Computed values

crystal; space group; case; functional; remark; result
clean gold (111) surface; -; ordered monolayer of the sulfonic acid C6H6O3S (R-SO3H → RSO3* + ½ H2, R = phenyl), 3.92 molecules per nm², 2 per cell; r2SCAN+rVV10 on rev-vdW-DF2 geometries; "this kind of calculation missed its lab check; such changes were mostly too negative; without the herringbone reconstruction"; coating-induced work function change -1.42 eV
InGaZnO4; P2/m; complex formed by Al at the Zn position and interstitial O, with its cations ordered, net spin 0 μB at charge +1 and 1 μB at charge 0, in a metastable form at charge +1; r2SCAN; "a lower electronic state was found; one charge is never the lowest (negative U); from an extrapolated curve; such values missed their lab check"; E_rel (q = 0, from the q = +1 geometry) 3.37 eV
amorphous Ga-Zn oxide (Ga:Zn = 1:5); -; "O atom (bonded to 4 Zn; 3.42 Å from the defect) at an O vacancy holding one H (charge -1; as H on metal; the missing O was bonded to 1 Ga and 3 Zn; nearest metals Ga at 1.7 Å, Zn at 1.8 Å, Zn at 2.3 Å, Zn at 2.6 Å and Zn at 3.1 Å)"; HSE06 on r2SCAN geometries; "such values missed their lab check; a learned potential made the glass; it may ionize in a larger cell; metals trap two of the electrons, and in HSE06 such forms are almost never as stable as charge +1"; ¹⁷O quadrupolar coupling constant C_Q -1.65 MHz
cleavage of hydrogen from surface-bound CH3CHCHC(CH3)O, with CH3CCHC(CH3)O and H both staying adsorbed, on NiAl(100) terminated by aluminum; -; -; harmonic transition-state theory on RPBE//rev-vdW-DF2; -; "log10 of the forward rate coefficient in s⁻¹ at 200 °C 3.0; log10 of the forward rate coefficient in s⁻¹ at 300 °C 4.9; log10 of the forward rate coefficient in s⁻¹ at 400 °C 6.2; log10 of the site-normalized backward rate constant in s⁻¹ at unit coverages, 300 °C 4.2; common logarithm of the reaction probability per molecule striking the surface from the gas at 300 °C 0.0"
monoclinic ZrO2; -; N interstitial, net spin 0 μB at charge -1 and 1 μB at charge -2; r2SCAN; one charge is never the lowest (negative U); "ΔQ (-1/-2) 7.44 amu^½ Å; largest single-atom relaxation between charge states -1 and -2 1.23 Å"
SF6 adsorbed on the clean Pd(111) surface; -; coverage 0.95 per nm², intact; vdW-DF2; the same calculation in r2SCAN+rVV10 missed its lab check; ΔE_ads (negative means binding) -0.26 eV
amorphous SiO2 with one OH group to six Si (modelled as Si36O75H6); -; one Cl2 molecule, at one cell's bottleneck, in a ring of 8 Si and 8 O atoms, centred 0.69 Å from the nearest atom of the undisturbed glass, closest contact Cl to H 2.17 Å, at the transition state; r2SCAN+rVV10; "the glass is a bond-switching model; a lower path may be missing"; "sum of the net Bader charges of the molecule's atoms 0.02 e; bond length r of the molecule 1.981 Å; max. atomic displ. (host atoms) 1.86 Å; ΔE_strain of the amorphous host 1.72 eV"
α-cristobalite SiO2(101) slab bearing 4.9 single silanols (≡Si-OH) per square nanometer of surface; -; "band of the C-C stretch of CH bonded to two C and Ir (mixed with the scissor of CH2 bonded to two C; bend of CH bonded to two C and Ir; one mode per cell) at the reacting site after the step O-H* + Ir(MeCp)(chd) → O-Ir(chd)* + MeCpH (chd = 1,3-cyclohexadiene), 1.6 nm² cell"; PBEsol; the product may have lower forms; d_avg of the bonds involved in the stretching mode 1.427 Å
reaction CoCp2* → Co(cyclo[CCHCHCHCH])(Cp)* + H* on Co/Si-terminated CoSi(100) precovered with 5.1 CH3 per nm²; -; 1.56 nm² cell; harmonic transition-state theory on rev-vdW-DF2; "this method missed its lab check on clean surfaces' barriers; any barrier to entering the layer is left out; may be too fast, as any rise to the separated fragments isn't counted"; base-10 logarithm of the reaction probability per incident gas molecule at 300 °C, if not blocked by the layer -0.1
excess fluorine atom in a-Ti42C17N41; -; in one cell, at the highest saddle of the easiest endless path, with nearby atoms Ti 2.05, Ti 2.13, Ti 2.28, Ti 2.36 Å away, without zero-point energy; RPBE on rescaled r2SCAN geometries; "not checked against measurements; the glass itself settled at a site, which makes this unsure; a most stable site has a host atom moved to another place, and a lower one may have been missed; for H in metallic glasses such barriers are mostly above the measured ones; a learned potential made the glass"; diffusion barrier 2.29 eV
hydroxylated w-ZnO(10-10) (3.0 terminal OH, 3.0 bridging OH and 3.0 H2O per nm²); -; reaction O-H* + MgCp2 → O-Mg(C5H5)* + CpH (first ligand exchange), 1.34 nm² cell; RPBE//r2SCAN+rVV10; not checked against measurements; reaction energy for the lowest-energy site found, between separated reactants and separated products -0.64 eV
amorphous In-Ga-O with In:Ga = 1:5; -; Ga atom (bonded to 6 O at 1.93 to 2.04 Å), defect-free, quenched sample 7; LAK on r2SCAN geometries; "such values missed their lab check; a learned potential made the glass"; C_Q(⁷¹Ga) -4.0 MHz
amorphous HfO2 with 6.7 F atoms/nm²; -; F atom (bonded to 2 Hf of the surface) of reacted XeF2 (split into Xe (with no bond to the surface) and 2 × F (on Hf)), coverage 0.84 per nm²; r2SCAN on r2SCAN+rVV10 geometries; "one small patch, and a learned potential made the glass; the surface is metastable, as it has a lower form; other products may be lower"; "ground-state Bader charge of F -0.76 e; q_Bader(F) with the core hole (hole charge included) -0.01 e; screening electrons gained by the adsorbate with the core hole (Bader count, which overstates charge transfer) 0.23"
bare Pt(111) surface; -; "C atom (bonded to 3 H and C; C-C 1.51 Å) of intact adsorbed acetylacetone (enol), coverage 0.94 per nm²"; r2SCAN ΔSCF on r2SCAN+rVV10 geometries; not checked against measurements; "core-level C 1s binding-energy shift (relative to C bonded to 3 H and C in gaseous Hacac, 1.50 Å from its heavy neighbour, after adding the adsorbate-free surface's work function) -1.04 eV; initial-state part of the C 1s shift (relative to C bonded to 3 H and C in gaseous Hacac, 1.50 Å from its heavy neighbour, after adding the adsorbate-free surface's work function) 1.15 eV; final-state (screening) part of the C 1s shift (relative to C bonded to 3 H and C in gaseous Hacac, 1.50 Å from its heavy neighbour, after adding the adsorbate-free surface's work function) -2.19 eV"
water-induced Si–N bond scission in aqueous Si(NH2)3-N(CH3)SiH3 (a molecular model of SiCN); -; 3 further explicit waters, in pure water, associative path; LC-ωPBE-D3(BJ)/SMD//B3LYP-D4; "this method missed its lab check; in ωB97M-V/SMD it lies below a neighboring minimum, so is no barrier from that side"; ΔG_TS4 relative to the sum of the isolated reactants (H transfer, T = 25 °C) 19.8 kJ mol⁻¹
BN; F-43m; complex formed by C at the B position and Mg at the B position, charge +1, spin 1/2, about Cs symmetry, nucleus: N with 3 B at 1.50 to 1.51 Å and 1 Mg at 1.83 Å, 3.02 Å from the atom with the most spin, mean of 2 alike; HSE06; -; "¹⁴N A-tensor eigenvalue of smallest magnitude -0.90 MHz; ¹⁴N A-tensor eigenvalue of intermediate magnitude -0.93 MHz; ¹⁴N hyperfine A-tensor eigenvalue with the largest absolute value 6.22 MHz; core polarisation term of the ¹⁴N isotropic HFCC -2.26 MHz"
O-deficient, Be-doped monoclinic HfO2 (P21/c), 3.12% of cation sites holding Be and 1.56% of O sites empty for charge neutrality; -; clamped to the polar phase's (001) plane at +2% biaxial strain, in its own lowest orientation, one quasi-random Hf31BeO63 cell; LDA; not checked against measurements; total energy relative to the ferroelectric orthorhombic (Pca2_1) film -88.0 meV per formula unit
the reaction Ir(C2H4)2(acac)* → Ir(C2H4)2* + acac* on Ir(211) precovered with 4.4 Al per nm²; -; 1.82 nm² cell, acac: acetylacetonate; harmonic transition-state theory on optB88-vdW//rev-vdW-DF2; "the same calculation in rev-vdW-DF2 missed its lab check on clean surfaces' barriers; the barrier may be far too high, as the path may not begin at the reactant's lowest pose; no saddle was found on the path; may be too fast, as any rise to the separated fragments isn't counted"; common logarithm of the reaction probability per molecule striking the surface from the gas at 300 °C 0.0
aqueous [TaO(C3H2O4)(OH)3]²⁻; -; "distorted octahedral, singlet, ligand bound by 2 carboxyl O; ligand, in any protonation state: malonate"; ωB97M-V/SMD//B3LYP-D4 with no outer waters; -; "IAO-derived charge on the tantalum atom 1.87 e; intrinsic-atomic-orbital partial charge of the malonate ligand -1.48 e; average intrinsic atomic orbital (IAO) charge per OH ligand -0.51 e; oxo ligand charge (IAO) -0.85 e; max q_IAO(H) 0.395 e"
ordered ZnSe0.25S0.75; P-43m; Au interstitial, an ordered alloy; G₀W₀@r2SCAN + r2SCAN relaxation energies; "a lower state may be missing; spin-orbit coupling matters here, and is left out; less sure for a partly filled d or f shell; the host's gap may be too narrow; not converged with the cell's size; not checked against measurements"; E(+/−) - E_VBM 2.90 eV
H-covered (000-1) surface of InN; -; reaction H* + H* → H2(g) (recombinative desorption) at two neighbouring top atoms (N-H and N-H), H on three top atoms in four, 1.30 nm² cell; HSE06-D3(BJ)//r2SCAN+rVV10; "r2SCAN+rVV10 missed its lab check on barriers; a spin crossing wasn't calculated; its electronic state is in doubt"; reverse barrier from the adsorbed products 0.18 eV
NiSi; Pnma; Sn randomly substituted for Si, 12.0 per 100 lattice sites, or 24% of the Si sites; PBEsol; -; "D_calc 6.96 g/cm^3; volume change relative to the perfect crystal with the same number of lattice sites (uncertainty at least 0.5 percentage points) 9.3 %"
amorphous In-Ga-Zn oxide (In:Ga:Zn = 4:1:1); -; "O atom (bonded to 4 In; to 3 In without the defect; 3.51 Å from the defect) at an O vacancy (charge 0; the missing O was bonded to 3 In; nearest metals In at 1.5 Å, In at 2.3 Å, In at 2.8 Å, In at 3.8 Å and In at 3.9 Å)"; r2SCAN; "not checked against measurements; a learned potential made the glass; includes a lasting rearrangement of the glass; with the core hole its sign may differ"; "O 1s BE shift (initial state only) vs. mean O BE of the defect-free film 0.06 eV; defect-induced initial-state shift in the O 1s binding energy of the same atom 0.32 eV"
TS1 for Zr–O cleavage by HF in the ZrO2 cluster model Zr(OH)3-OZr(OH)3 in aqueous solution; -; "2 further explicit waters, etchant at 1 mol/L, a path on which the metal first binds the new group; at this point: Zr-F forms"; B3LYP-D4/C-PCM; -; "Zr–O distance to the leaving group 1.958 Å; magnitude of the imaginary frequency ν‡ 99 cm^-1; d(Zr–F) of the forming bond 3.157 Å; angle of the bond being formed to the leaving-group bond 78 °"